With PBEsol, we obtain for cobalt nickel aluminum silicide (CoNi₄AlSi₄) in Cmmm a mean distance from Si to its 8 nearest neighbours of 2.414 Å.
Calculations on Pd₂SiGe in Pmc2₁ with PBEsol yield a mean distance from Si to its 8 nearest neighbours of 2.612 Å.
Calculations on PtPdNi2SiGe3 in Pm with PBEsol yield a mean distance from Si to its 8 nearest neighbours of 2.530 Å and a mean distance from Ge to its 8 nearest neighbours of 2.588 Å.
Calculations on Ir₂PdNiSi₂Ge₂ in Pm with PBEsol yield a mean distance from Si to its 8 nearest neighbours of 2.565 Å and a mean distance from Ge to its 8 nearest neighbours of 2.569 Å.